DD-RSH-CAM with spin-orbit coupling gives Al₂GeMgN₄ (space group I4̄2m) a calculated band gap of 5.45 eV.
r2SCAN+rVV10 predicts that RbSe₄ (space group Pbcm) has an atomic volume of 31.1 Å³/atom.
r2SCAN predicts that InRu₃V₂ (space group P3̄m1) has an atomic volume of 14.4 Å³/atom.
r2SCAN predicts that Fe₁₃Ir₃ (space group P4/mmm) has a bulk modulus B of 206 GPa.
r2SCAN+rVV10 gives a (100) slab of Ag₂Ba₂HfSe₅ (space group C2/m) an E_surf of 0.61 J m-2.
r2SCAN gives MoIrSi (space group Pnma) a magnetic moment of 0.00 μ_B/atom.
PBEsol+DMFT at 600 K with a fixed double counting, paramagnetic predicts that CuS₄TiZr (space group Imma) has an energy gap from paramagnetic DMFT of 0.0 eV, a m*/m_band (DMFT) of 1.34, an electronic specific heat coefficient γ per formula unit from dynamical mean-field theory of 13.4 mJ/(mol K²), a max. local √⟨m_z²⟩ (DMFT) of 1.53 Bohr magnetons and a maximum persistent local moment μ_loc (one Cartesian component, paramagnetic DMFT) of 0.40 Bohr magnetons.
r2SCAN+D4 predicts that a (101) slab of P₄Se₅ (space group Pna2₁) has an E_surf of 0.18 J m-2.
r2SCAN+DMFT at 600 K with a fixed double counting, paramagnetic predicts that Fe₁₃Ge₃ (space group Pm3̄m) has an energy gap from paramagnetic DMFT of 0.0 eV, a max. local √⟨m_z²⟩ (DMFT) of 2.66 Bohr magnetons and a maximum persistent local moment μ_loc (one Cartesian component, paramagnetic DMFT) of 2.42 Bohr magnetons.
AFQMC on the volume (with the RPA's size correction) gives Al₂GeN₄Zn (space group I4̄2m) a bulk modulus K calculated with AFQMC of 194 GPa, a V0 (AFQMC) of 10.96 Å³/atom and an auxiliary-field quantum Monte Carlo correction to the volume of 1.0 %.
r2SCAN predicts that the (011) surface of Rh2InSi (space group Pnma) has an E_vac − EF of 4.64 eV.
r2SCAN gives FeB-type LaSi (space group Pnma) a maximum local magnetic moment of 0.08 Bohr magnetons, a magnetic polarization J of 0.00 T, an absolute DOS spin polarization at EF of 0.00 % and an energy by which FM order is favored over the best competing order of -7 meV per magnetic atom.
r2SCAN gives AuPb₂Sr₂ (space group C2/m) a mass density of 8.37 g/cm3, a formation energy with respect to competing phases of 14 meV/atom, a cohesion energy of 3.22 eV/atom and a total density of states (TDOS) at EF of 0.37 per eV per atom.
r2SCAN predicts that Ba₂InNbO₆ (space group Fm3̄m) has a calculated band gap of 4.04 eV.
PBEsol predicts that CFe₃Sn (space group Pm3̄m) has an E_f of -0.04 eV/atom.
r2SCAN predicts that GaRh₅Zr₂ (space group Pbam) has a mass density of 10.43 g/cm3, a formation energy with respect to competing phases of -61 meV/atom, a cohesion energy of 6.08 eV/atom and a total density of states (TDOS) at EF of 0.55 per eV per atom.
r2SCAN gives Li3ScCl6 (space group C2) a calculated band gap of 4.42 eV.
spin-polarised G0W0 from r2SCAN gives NiO₄W (space group P2/c) (start: r²SCAN) an energy separation from the CBM up to the lowest empty d state in one-shot GW on r2SCAN of 0.00 eV.
r2SCAN+rVV10 gives InPPt₅ (space group P4/mmm) an E_f of -0.51 eV/atom.
r2SCAN+DMFT at 600 K with a fixed double counting gives C₂SiTi₄ (space group P6₃/mmc) (double counting: fixed, bands: r2scan, kelvin: 600) a spectral weight on magnetic ions normalised to the total at the poorer edge of the DMFT energy gap, assigned 0 if there is no gap or a broad band sets it of 0.00 %.
r2SCAN+rVV10 predicts that AlIn₃P₄ (space group I4̄2m) has a magnetic moment of 0.00 μ_B/atom.
r2SCAN predicts that a (145̄0) slab of BrCsF₆ (space group R3̄) has an E_surf of 0.10 J m-2.
r2SCAN gives Au₂CdLi (space group I4̄m2) a magnetic moment of 0.00 μ_B/atom.
r2SCAN predicts that H₆LiMnRb₂ (space group P3̄m1) has a reaction energy for H₂ evolution of 0.61 eV per molecule and a weight fraction released as H₂ in the first step of 1.27 %.